DFT results

PET-OMat-S (machine-learned potential) run on trigonal TiCoS2 (P-31m) finished: GH = 32.15 GPa, E_VRH = 87.32 GPa, ω_max(Γ) of the simulation cell = 367.7 cm-1, VRH Poisson's ratio = 0.358, longitudinal sound velocity vl (polycrystalline) = 5.498 km s⁻¹, polycrystalline shear wave velocity = 2.586 km s⁻¹
HSE06 run on cubic Li2AgSn (F-43m) finished: lowest ω_opt(Γ) (< 0 if imaginary) = 121.7 cm-1
optB88-vdW run on 3R-WSe2, (0001)-plane biaxial strain: +0.5% finished: calculated Eg = 1.03 eV [observed: unstrained WSe2 (2H): band gap 1.2 eV (bulk)]
PBEsol run on hexagonal ordered Rb0.5Li0.5O (P63/mmc) finished: hole effective mass (harmonic mean over directions) = 1.537 mₑ
HSE06 run on orthorhombic NbMo2C (Cmcm) finished: density of electronic states g(E) within roughly 0.2 eV on either side of the Fermi level = 0.463 states/eV per atom
r²SCAN+D3(BJ) run on rhombohedral CdSbSe3 (R-3) finished: hole effective mass (harmonic mean over directions) = 0.692 mₑ
SevenNet-l3i5 (machine-learned potential) run on SnPbBe2SeTe3 (Pm) finished: GH = 10.93 GPa, E_VRH = 29.45 GPa, VRH Poisson's ratio = 0.347, longitudinal sound velocity vl (polycrystalline) = 2.814 km s⁻¹, polycrystalline shear wave velocity = 1.363 km s⁻¹, elastic Debye temperature θD = 149.4 K
HSE06 run on Heusler FeCo2Ga finished: lowest ω_opt(Γ) (< 0 if imaginary) = 180.8 cm-1